DFT results

In7Ga3 (P-1) | DFT (r2SCAN) | states at the Fermi level per eV per atom of its element (In 5s): 0.083 | states at the Fermi level per eV per atom of its element (In 5p): 0.27 | states at the Fermi level per eV per atom of its element (Ga 4s): 0.079 | states at the Fermi level per eV per atom of its element (Ga 4p): 0.28
orthorhombic Fe₂IrB (#63) | DFT (r2SCAN) | states at the Fermi level per eV per atom of its element (Fe 3d): 0.52 | states at the Fermi level per eV per atom of its element (Ir 5d): 0.41 | states at the Fermi level per eV per atom of its element (B 2p): 0.16
hexagonal ScNi₂Zn₃ (#191) | DFT (r2SCAN) | states at the Fermi level per eV per atom of its element (Sc 3d): 1.08 | states at the Fermi level per eV per atom of its element (Ni 3d): 0.48 | states at the Fermi level per eV per atom of its element (Zn 3d): 0.016
tetragonal CaFeRuAs₂ (#119) | DFT (r2SCAN) | states at the Fermi level per eV per atom of its element (Ca 3d): 0.10 | states at the Fermi level per eV per atom of its element (Fe 3d): 0.36 | states at the Fermi level per eV per atom of its element (Ru 4d): 0.54 | states at the Fermi level per eV per atom of its element (As 4s): 0.019 | states at the Fermi level per eV per atom of its element (As 4p): 0.12
tetragonal Sr₂Pd₄Ga₃Sn (#115) | DFT (r2SCAN) | states at the Fermi level per eV per atom of its element (Sr 4d): 0.39 | states at the Fermi level per eV per atom of its element (Pd 4d): 0.23 | states at the Fermi level per eV per atom of its element (Ga 4s): 0.070 | states at the Fermi level per eV per atom of its element (Ga 4p): 0.50 | states at the Fermi level per eV per atom of its element (Sn 5s): 0.037 | states at the Fermi level per eV per atom of its element (Sn 5p): 0.55
orthorhombic LaY₂Ni₃In₃ (#38) | DFT (r2SCAN) | states at the Fermi level per eV per atom of its element (La 5d): 0.88 | states at the Fermi level per eV per atom of its element (La 4f): 0.12 | states at the Fermi level per eV per atom of its element (Y 4d): 0.81 | states at the Fermi level per eV per atom of its element (Ni 3d): 0.45 | states at the Fermi level per eV per atom of its element (In 5s): 0.036 | states at the Fermi level per eV per atom of its element (In 5p): 0.64
cubic Ca₆Bi₂ON (#225) | DFT (r2SCAN) | states at the Fermi level per eV per atom of its element (Ca 3d): 0.30 | states at the Fermi level per eV per atom of its element (Bi 6s): 0.027 | states at the Fermi level per eV per atom of its element (Bi 6p): 0.033 | states at the Fermi level per eV per atom of its element (O 2p): 0.004 | states at the Fermi level per eV per atom of its element (N 2p): 0.005
triclinic CrNi₄Pt₇ (#2) | DFT (r2SCAN) | states at the Fermi level per eV per atom of its element (Cr 3d): 0.93 | states at the Fermi level per eV per atom of its element (Ni 3d): 1.21 | states at the Fermi level per eV per atom of its element (Pt 5d): 0.66
rhombohedral La₄Y₃MgTe₈ (#166) | r2SCAN+rVV10 | states at the Fermi level per eV per atom of its element (La 5d): 1.21 | states at the Fermi level per eV per atom of its element (La 4f): 0.22 | states at the Fermi level per eV per atom of its element (Y 4d): 0.88 | states at the Fermi level per eV per atom of its element (Te 5s): 0.009 | states at the Fermi level per eV per atom of its element (Te 5p): 0.076
monoclinic La₈RuIrPt₂ (#10) | DFT (r2SCAN) | states at the Fermi level per eV per atom of its element (La 5d): 0.86 | states at the Fermi level per eV per atom of its element (La 4f): 0.079 | states at the Fermi level per eV per atom of its element (Ru 4d): 0.13 | states at the Fermi level per eV per atom of its element (Ir 5d): 0.092 | states at the Fermi level per eV per atom of its element (Pt 5d): 0.088
tetragonal Sr₂ZrPt₄Sn₃ (#115) | DFT (r2SCAN) | states at the Fermi level per eV per atom of its element (Sr 4d): 0.44 | states at the Fermi level per eV per atom of its element (Zr 4d): 1.30 | states at the Fermi level per eV per atom of its element (Pt 5d): 0.25 | states at the Fermi level per eV per atom of its element (Sn 5s): 0.031 | states at the Fermi level per eV per atom of its element (Sn 5p): 0.50
cubic Ba₂Au₆GaSi (#225) | DFT (r2SCAN) | states at the Fermi level per eV per atom of its element (Ba 5d): 0.36 | states at the Fermi level per eV per atom of its element (Au 5d): 0.028 | states at the Fermi level per eV per atom of its element (Ga 4s): 0.055 | states at the Fermi level per eV per atom of its element (Ga 4p): 0.19 | states at the Fermi level per eV per atom of its element (Si 3p): 0.16
orthorhombic Zr₃InN (#47) | DFT (r2SCAN) | states at the Fermi level per eV per atom of its element (Zr 4d): 0.90 | states at the Fermi level per eV per atom of its element (In 5s): 0.015 | states at the Fermi level per eV per atom of its element (In 5p): 0.21 | states at the Fermi level per eV per atom of its element (N 2p): 0.055
tetragonal CaAg₈Zn₄ (#139) | DFT (r2SCAN) | states at the Fermi level per eV per atom of its element (Ca 3d): 0.48 | states at the Fermi level per eV per atom of its element (Ag 4d): 0.040 | states at the Fermi level per eV per atom of its element (Zn 3d): 0.006
La2Y3Mg (P-1) | DFT (r2SCAN) | states at the Fermi level per eV per atom of its element (La 5d): 1.01 | states at the Fermi level per eV per atom of its element (La 4f): 0.11 | states at the Fermi level per eV per atom of its element (Y 4d): 1.19
rhombohedral Sc₄Ni₂Ru (#166) | DFT (r2SCAN) | states at the Fermi level per eV per atom of its element (Sc 3d): 0.48 | states at the Fermi level per eV per atom of its element (Ni 3d): 0.18 | states at the Fermi level per eV per atom of its element (Ru 4d): 0.17
BaSr2Pd9 (R-3m) | DFT (r2SCAN) | states at the Fermi level per eV per atom of its element (Ba 5d): 0.22 | states at the Fermi level per eV per atom of its element (Sr 4d): 0.12 | states at the Fermi level per eV per atom of its element (Pd 4d): 0.98
Sb4S3 (R-3m) | r2SCAN+rVV10 | states at the Fermi level per eV per atom of its element (Sb 5s): 0.012 | states at the Fermi level per eV per atom of its element (Sb 5p): 0.11 | states at the Fermi level per eV per atom of its element (S 3p): 0.017
cubic Ba₂HfVS₆ (#225) | DFT (r2SCAN) | states at the Fermi level per eV per atom of its element (Ba 5d): 0.093 | states at the Fermi level per eV per atom of its element (Hf 5d): 0.076 | states at the Fermi level per eV per atom of its element (V 3d): 2.77 | states at the Fermi level per eV per atom of its element (S 3p): 0.50
YCuZnIn (F-43m) | DFT (r2SCAN) | states at the Fermi level per eV per atom of its element (Y 4d): 0.49 | states at the Fermi level per eV per atom of its element (Cu 3d): 0.050 | states at the Fermi level per eV per atom of its element (Zn 3d): 0.007 | states at the Fermi level per eV per atom of its element (In 5s): 0.014 | states at the Fermi level per eV per atom of its element (In 5p): 0.22
tetragonal Ti₅MoMn₄ (#123) | DFT (r2SCAN) | states at the Fermi level per eV per atom of its element (Ti 3d): 1.03 | states at the Fermi level per eV per atom of its element (Mo 4d): 0.88 | states at the Fermi level per eV per atom of its element (Mn 3d): 0.97
tetragonal Fe₃Co₄Ir (#123) | DFT (r2SCAN) | states at the Fermi level per eV per atom of its element (Fe 3d): 0.55 | states at the Fermi level per eV per atom of its element (Co 3d): 0.51 | states at the Fermi level per eV per atom of its element (Ir 5d): 0.89
tetragonal TiV₂W (#123) | DFT (r2SCAN) | states at the Fermi level per eV per atom of its element (Ti 3d): 0.63 | states at the Fermi level per eV per atom of its element (V 3d): 0.85 | states at the Fermi level per eV per atom of its element (W 5d): 0.42
ZrNiAl (Pnma) | DFT (r2SCAN) | states at the Fermi level per eV per atom of its element (Zr 4d): 0.94 | states at the Fermi level per eV per atom of its element (Ni 3d): 0.39 | states at the Fermi level per eV per atom of its element (Al 3p): 0.40